Calculated properties

(0001) rhombohedral BaNi<sub>2</sub>(AsO<sub>4</sub>)<sub>2</sub> surface (space group R-3, No. 148) by r2SCAN+U → valence band maximum below the vacuum level 5.2 eV